With hybrid DFT (HSE06), we obtain for FeSeO4 (space group Pmn2_1) (remark: not the ground state) a ΔHf of -0.97 eV atom⁻¹.
Calculations on In4Pd8Ti6ZrHfSb4 (space group C2) with DFT (PBEsol) yield a ΔHf of -0.59 eV atom⁻¹.
With DFT (r2SCAN), we obtain for BaCuSe2 (space group P4/nmm) a ΔHf of -1.31 eV atom⁻¹.
Calculations on In2CoZr6 (space group P-62m) with PET-OMat-S (machine-learned potential) yield a ΔHf of -0.27 eV atom⁻¹.